Simulation summary

Compound	Space group	Case	Theory	Remark	Result
4H-SiC	P63mc	vanadium (V, which isn't a vacancy) on Si's site next to a vacancy of C, on the hexagonal site of C and the hexagonal site of Si, net spin 0 μB at charge -1 and 1 μB at charge -2, in a metastable form at charge -2	HISS + one-dimensional multiphonon theory with HSE06 coupling	from an extrapolated curve; such values missed their lab check badly, and real capture can be far faster	electron capture cross section by direct multiphonon emission at 300 K for the defect in charge state -1 2.4e-17 cm²
cubic GaSb	-	Ag on the Ga site (Ag<sub>Ga</sub>)	DD-RSH-CAM	-	Ag–Sb nearest-neighbour bond length for charge 0 2.63 angstrom; off-center distance of the Ag dopant, charge state 0 0.07 angstrom
SiF<sub>4</sub>* → SiF<sub>3</sub>* + F* on Ru/Si-terminated RuSi(110) (CsCl-type) with 14.4 Si per nm² already adsorbed	-	periodic surface cell of 0.97 square nanometres	r2SCAN+rVV10//rev-vdW-DF2	not checked against measurements; the surface itself rearranges	energy change of the surface reaction, each species adsorbed on its own -0.04 eV
reaction of AlHCl<sub>2</sub> with H<sub>2</sub> to form AlH<sub>2</sub>Cl and HCl in the gas phase	-	-	transition-state theory with Eckart tunneling on CCSD(T)//ωB97X-D3(BJ)	the same calculation in ωB97M-V missed its lab check on rates	log₁₀[k<sub>∞</sub>(100 °C)/(cm³ molec⁻¹ s⁻¹)] -32.2; log₁₀[k<sub>∞</sub>(200 °C)/(cm³ molec⁻¹ s⁻¹)] -27.8; log₁₀[k<sub>∞</sub>(300 °C)/(cm³ molec⁻¹ s⁻¹)] -25.0; log₁₀[k<sub>∞</sub>(400 °C)/(cm³ molec⁻¹ s⁻¹)] -22.9
cubic Cu	Fm-3m, #225	randomly distributed Mn_Cu substitutional defects, c = 2.9/100 per lattice site, FM starting guess	LDA on PBEsol geometries	from only two cells	DOS at E<sub>F</sub> 0.35 states/(eV atom)
bare (0001) face of beta-Si<sub>3</sub>N<sub>4</sub>	-	Si atom (bonded to 3 H and N; one of 3 alike) of intact adsorbed trisilylamine, surface coverage 0.67 nm⁻²	r2SCAN ΔSCF on r2SCAN+rVV10 geometries	its lab check passed, but had no case like this; the surface is metastable, as it has a lower form; at best metastable, as a reacted form is lower	BE(Si 2p3/2) relative to E<sub>vac</sub> of the surface prior to adsorption (single-line experimental calibration) 107.71 eV; ΔE<sub>B</sub>(Si 2p3/2) relative to the substrate line 0.90 eV; initial-state part of BE(Si 2p3/2) − BE(substrate Si 2p3/2) 0.98 eV; Si 2p3/2 core-level shift from the substrate line (final-state part only) -0.08 eV
Mo(110)-(2×1)-O (θ = 1/2, 3-fold hollow sites)	-	C atom (in C9H17N2Zr; bonded to H, 2 C and Zr; one of 5 alike) of reacted ZrCp(NMe2)3 (split into C9H17N2Zr (on Mo and O) and C2H6N (on Mo)), surface coverage 0.89 nm⁻²	PBEsol ΔSCF on r2SCAN+rVV10 geometries	not checked against measurements; other products may be lower	core-level C 1s binding-energy shift (relative to C bonded to H, 2 C and Zr in gaseous ZrCp(NMe2)3, after adding the adsorbate-free surface's work function) 0.16 eV
amorphous In-Ga-Zn oxide (In:Ga:Zn = 3:2:1)	-	O atom (bonded to 3 In and 1 Zn; 3.35 Å from the defect) at an O vacancy (charge +2; the missing O was bonded to 1 Ga and 3 Zn; nearest metals Zn at 2.4 Å, Zn at 2.5 Å, Zn at 2.6 Å, Ga at 2.7 Å and In at 3.1 Å)	r2SCAN	not checked against measurements; a learned potential made the glass; without the cell's charged background, about 0.2 eV higher per unit of positive charge; with the core hole its sign may differ	initial-state O 1s core-level binding energy shift relative to the O average in the defect-free film -0.22 eV; initial-state chemical shift of the O 1s XPS binding energy from the same atom's defect-free value -0.03 eV